Simulation summary

| crystal | space group | case | theory | remark | formation energy [eV per atom] | experimental value |
|---|---|---|---|---|---|---|
| monoclinic WSeS | C2/m | ordering with C2/m symmetry, 55% of pairs unlike | BEEF-vdW | doubtful: it includes the strain energy of another functional's geometry | -0.64 | - |
| orthorhombic CuPtRhTi | Pmmm | - | PET-OMat-S (machine-learned potential) | - | -0.67 | - |
| Au2InSn | Pmmn | started as P21/m | optB88-vdW | doubtful: it includes the strain energy of another functional's geometry | -0.11 | - |
| trigonal Pd2PTe3 | P-3m1 | - | r2SCAN meta-GGA | - | -0.19 | - |
| tetragonal CdPb3S4 | P4/mmm | - | PET-MAD-S 1.6 (machine-learned potential) | - | -0.68 | - |
| LaPd | Pnma | - | DFT (PBEsol) | doubtful | -0.77 | LaPd (Cmcm): formation enthalpy = -150 kJ/mol (298 K, high temperature calorimetry) |
| monoclinic Ge6SSeTe4 | Cm | - | MACE-MPA-0 (machine-learned potential) | - | -0.07 | - |
| monoclinic Zn4Rh4MgLi3 | Cm | - | r²SCAN+SOC | - | -0.30 | - |
| tetragonal TiHfCa3O7 | I4mm | - | DFT (PBEsol) | - | -3.23 | - |
| trigonal YLaSiN2O2 | P3m1 | - | HSE06 hybrid DFT | - | -2.03 | - |
| monoclinic GaAgMgTe3 | Cm | - | HSE06 hybrid DFT | - | -0.59 | - |
| orthorhombic Ni2N | Pbcn | - | DFT (PBEsol) | - | 0.13 | - |
| monoclinic Sn4Cu2Ag | C2/m | - | HSE06 hybrid DFT | - | 0.06 | - |
| rutile TiO2 | - | - | HSE06 hybrid DFT | - | -3.23 | formation enthalpy = -944 kJ/mol (rutile, 298 K) |
| tetragonal Cu4Ag3 | I4/mmm | - | PET-OMat-S (machine-learned potential) | - | 0.05 | - |
| tetragonal NiCo5Ir4 | P4/mmm | - | SevenNet-0 (machine-learned potential) | - | 0.05 | - |